Computed values

| Crystal | Symmetry | System | Functional | Transition-state energy for NH3 dissociation (MLIP energies and geometries) [eV] | Machine learning force field (MLFF) energy of nondissociative NH3 adsorption at MLFF-relaxed geometries [eV] | MLIP energy of adjacent coadsorbed NH3 fragments (MLIP-relaxed structures) [eV] |
|---|---|---|---|---|---|---|
| β-MoGe2 | I4/mmm | (001) surface | PET-MAD | 0.38 | -0.80 | -0.10 |